LaScGa2 in P4/mmm, no. 123, neutral V_Sc defect, 32-atom simulation cell, with respect to the elemental phases; PET-OMat-S (machine-learned potential); defect formation energy 1.63 eV
ScAgP2Se6 in P-31c, no. 163, 2D form, 2 monolayers; r2SCAN+D3(BJ)-ATM; E_vac − E_CBM 4.04 eV
Pd3Ag4 in Immm, no. 71; EAM (force field); frequency of the lowest Γ-point optical mode (negative values denote imaginary frequencies) 46.05 1/cm
Pb2FeNbO6 in I4/mmm, no. 139; HSE06 hybrid DFT (remark: not the ground state); maximum atom-resolved spin moment 4.185 μ_B [observed: PbFe0.5Nb0.5O3 (alloy, rhombohedral perovskite, R3): ordered moment = 2.55 μB (polycrystal, for Fe, 4.2 K, neutron diffraction)]